Zr$_2$CuN in No. 160 | HSE06 hybrid DFT | mean density of states in a window of roughly ±0.2 eV centred on E$_F$ 0.325 states/eV per atom | mean Fermi velocity ⟨v$_F$⟩ 3.457 10⁵ m/s
YLiTe$_2$ in No. 141 | HSEsol+SOC | K$_0$ 42 GPa